Calculated properties

CaNi2Ga9 (P6/mmm) was studied in r2SCAN meta-GGA, where its shear modulus equals 20.5 GPa, its Young's modulus equals 56.6 GPa, its Poisson ratio equals 0.38, its density equals 6.35 g/cm³, its hydrostatic bulk modulus equals 77.5 GPa and its universal anisotropy index equals 1.4.